DFT results

Formula; Method; Remark; Result
tetragonal Hf3Te2(001) deposited on tetragonal lanthanum oxybromide (001); r2SCAN+rVV10; this method failed a lab check: work of separation; work of separation (WoS) 0.231 J m⁻²
fcc cobalt(110) deposited on orthorhombic Si2CN4(100); r2SCAN+rVV10; this method failed a lab check: work of separation; work of separation (WoS) 1.89 J m⁻²
NaCl-type ThGe(100) deposited on cubic zirconium nitride (100); r2SCAN+rVV10; -; "work of separation (WoS) 1.52 J m⁻²; d_min (film–substrate) 2.80 Å; work function difference (ThGe minus ZrN) 1.78 eV"
R-3m NaHF2(01-12) on Ia-3 Sc2O3(110); r2SCAN+rVV10; -; "work of separation (WoS) 1.12 J m⁻²; d_min (film–substrate) 2.10 Å; dipole potential step across the interface -0.562 eV"
rhenium(0001) on top of N-ended tungsten carbide-type tantalum nitride (0001); r2SCAN+rVV10; -; "interfacial cleavage energy 4.50 J m⁻²; interfacial work of adhesion (bounded above by 2γ of the metal) 4.50 J m⁻²; Young contact angle θY 66.1 deg; interfacial distance 1.54 Å"
hexagonal ruthenium(0001) deposited on cubic MgPd(100); r2SCAN+rVV10; -; "work of separation (WoS) 3.52 J m⁻²; d_min (film–substrate) 2.62 Å; work function difference (Ru minus MgPd) 0.667 eV"
Fm-3m SrF2(110) on Pm-3m SrZrO3(110); r2SCAN+rVV10; -; "work of separation (WoS) 0.934 J m⁻²; d_min (film–substrate) 2.39 Å; dipole potential step across the interface -0.916 eV"
tetragonal magnesium fluoride (101) deposited on orthorhombic yttrium orthoferrite (110), lattice match 2; r2SCAN+rVV10; -; "work of separation (WoS) 1.41 J m⁻²; d_min (film–substrate) 1.91 Å; dipole potential step across the interface 0.651 eV"
rock-salt lithium fluoride (100) deposited on cubic ErNiSb(100); r2SCAN+rVV10; -; "work of separation (WoS) 0.470 J m⁻²; d_min (film–substrate) 2.04 Å; dipole potential step across the interface -1.34 eV"
Fm-3m MgO(100) on Pnnm FeAs2(101); r2SCAN+rVV10; -; "work of separation (WoS) 0.669 J m⁻²; d_min (film–substrate) 2.72 Å; dipole potential step across the interface -1.36 eV"
cubic lithium antimonide (111) deposited on cubic SiC2N4(111); r2SCAN+rVV10; -; "work of separation (WoS) 0.945 J m⁻²; d_min (film–substrate) 1.94 Å; dipole potential step across the interface -0.881 eV"
cubic sodium chloride (100) deposited on rock-salt lithium fluoride (100); r2SCAN+rVV10; -; "work of separation (WoS) 0.221 J m⁻²; d_min (film–substrate) 2.67 Å; dipole potential step across the interface 0.751 eV"
cubic sodium bromide (100) deposited on orthorhombic tetraindium triselenide (010); r2SCAN+rVV10; -; "work of separation (WoS) 0.198 J m⁻²; d_min (film–substrate) 2.96 Å; dipole potential step across the interface -0.403 eV"
R-3m Bi2Te2Se(0001) on R-3m Bi2GeTe4(0001); r2SCAN+rVV10; -; "work of separation (WoS) 0.311 J m⁻²; d_min (film–substrate) 3.90 Å; dipole potential step across the interface -0.0363 eV"
trigonal hafnium ditelluride (0001) deposited on cubic aluminum arsenide (111)B, lattice match 3; r2SCAN+rVV10; this method failed a lab check: work of separation; work of separation (WoS) 0.420 J m⁻²
P41212 SiO2(101) on I-42d AgGaS2(110); r2SCAN+rVV10; -; "work of separation (WoS) 1.75 J m⁻²; d_min (film–substrate) 1.82 Å; dipole potential step across the interface 1.78 eV"